{"formula": "surface dissociation step CoF2* + * → CoF* + F* on Co/Si-terminated CoSi(100)", "xc": "harmonic transition-state theory on rev-vdW-DF2", "remark": "this method missed its lab check on barriers; no saddle, as the path falls straight to the products", "lg(k_fwd/s⁻¹) at 200 °C": 12.6, "lg(k_fwd/s⁻¹) at 300 °C": 12.6, "lg(k_fwd/s⁻¹) at 400 °C": 12.6, "common logarithm of the rate constant of the back reaction in s⁻¹ per site, at 300 °C and unit coverages": 7.9}
{"formula": "Zr5Sn3", "sg": "#193", "case": "r2SCAN structure", "xc": "DFT-r2SCAN", "ballistic conductance per unit area across the (0001) plane [×10¹⁵ S/m²]": 0.317, "ballistic conductance per unit area across the (10-10) plane [×10¹⁵ S/m²]": 0.211, "ballistic conductance per unit area across the (11-20) plane [×10¹⁵ S/m²]": 0.214, "ballistic conductance per unit area across the (10-11) plane [×10¹⁵ S/m²]": 0.288}